{"compound": "4H-SiC", "space_group": "P63mc", "system": "interstitial Ti, 4H polytype, charge +3, spin 1/2, about Cs symmetry", "method": "r²SCAN on HSE06 geometries", "remark": "a mean over unlike nuclei or directions", "net spin on all the C atoms [electrons]": 0.26, "net spin on all the Si atoms [electrons]": 0.15, "net spin on all the Ti atoms [electrons]": 0.60}